Computed values

When an O atom (neighbours Zn at 2.01 Å (which has 4 O), In at 2.13 Å (5 O), In at 2.16 Å (5 O), In at 2.23 Å (5 O); 2.6 Å from the defect) at an O vacancy holding two H (charge 0; as two H on metals; the missing O was bonded to 3 In and 1 Zn; nearest metals In at 2.0 Å, In at 2.1 Å, Zn at 2.5 Å, In at 2.6 Å and Zn at 3.2 Å) in amorphous phase of In-Ga-Zn-O with 2:1:3 cation stoichiometry is calculated with LAK ΔSCF on r²SCAN geometries (remark: not checked against measurements; a learned potential made the glass), the O 1s binding energy relative to the average for oxygen in the defect-free film is 0.05 eV.
When a Sc substitutional on Al paired with a Zr substitutional on Al in wurtzite AlN (charge -1, spin 1, about Cs symmetry, nucleus: Al with 4 N at 1.80 to 1.91 Å, 3.2 Å from the atom with the most spin, mean of 2 alike) is calculated with HSE06 (remark: the isotropic part lacks core polarization), the smallest-magnitude principal component of A(²⁷Al) is 10.1 MHz, the principal ²⁷Al hyperfine coupling of second-largest magnitude is 11.0 MHz and the principal ²⁷Al hyperfine coupling of largest magnitude is 12.7 MHz.
We ran r²SCAN on HSE06 geometries on a Ge substitutional on P in zinc-blende InP (F-43m) (charge 0, spin 1/2, about C1 symmetry, nucleus: In with 3 P at 2.54 to 2.57 Å and 1 Ge at 2.70 Å, 2.7 Å from the atom with the most spin) (remark: sensitive to the k-mesh; the isotropic part lacks core polarization; in a test radical the isotropic part was over 25% off the all-electron value) and found that its indium-115 isotropic HFC constant is 2.64 MHz and its ¹¹⁵In anisotropic HF coupling A_aniso (A∥ = A_iso + 2A_aniso) is 55.4 MHz.
We ran rev-vdW-DF2 on P at a subsurface interstitial site of the Si-terminated C49-TiSi2(021) surface (axes a < c < b, 1.2 P atoms/nm², most stable site 2.37 to 4.73 Å deep) (remark: this method missed its lab check on pure metals; the real surface would probably be partly covered by its own adatoms; metastable, as a structure with a displaced host atom lies over 1 eV lower) and found that its E_abs = E(host + P) − E(host) − [E(PH3, gas) − 3/2 E(H2, gas)] is 4.22 eV and its relative energy (on-surface phosphorus taken as zero) is 5.48 eV.
When the reaction Zr-O + H2 → Zr-H + H-O of one molecule with one Zr-O bond in amorphous phase of Zr2Al2O7 (representative Zr–O bond of 2.21 Å, attacked Zr 7-coordinated by O, leaving O bonded to 2 Al and 1 Zr at 97° and 139° to the bond, transition state) is calculated with r²SCAN+rVV10 (remark: a learned potential made the glass; the attacked bond doesn't fully break; a higher saddle may lie on the way), the Zr–O distance (attacked atom to leaving atom) is 3.13 angstrom, the Zr···H separation of the attacked centre and the guest molecule's attacking atom is 1.87 angstrom, the H···H distance (attacking atom of the molecule to transferred atom) is 1.01 angstrom and the distance of the transferred hydrogen atom from the leaving oxygen atom is 1.10 angstrom.
When the adsorbed product of the step O-H* + Ga(NMe2)3 → O-Ga(NMe2)2* + HNMe2 on hydroxylated w-ZnO(0001) with a bridging OH coverage of 5.6 nm⁻² (coverage 0.92 × 10¹⁴ cm⁻²) is calculated with r²SCAN on r²SCAN+rVV10 geometries (remark: the slab has an unscreened polarization field; the product may have lower forms), the adsorbate-induced vacuum level shift relative to the adsorbate-free surface is 1.40 eV.
When an In atom (bonded to 5 O; 3.36 Å from the defect) at interstitial H (charge -1; as H on metal; nearest metals In at 1.7 Å, In at 2.5 Å, In at 3.1 Å, In at 3.3 Å and In at 3.4 Å) in amorphous In-Zn oxide (In:Zn = 5:1) is calculated with r2SCAN (remark: not checked against measurements; a learned potential made the glass; usually not the lowest form at this charge; includes a lasting rearrangement of the glass; without the cell's charged background, about 0.2 eV higher per unit of positive charge; with the core hole its sign may differ), the initial-state In 1s core-level binding energy shift relative to the In average in the defect-free film is -0.10 eV and the defect-induced initial-state shift in the In 1s binding energy of the same atom is -0.02 eV.
We ran DD-RSH-CAM on a Pd substitutional on Sn in tetragonal Zn2SnO4 (P4122) and found that its PL band width W(300 K) for electron capture by the +1 state is 0.66 eV.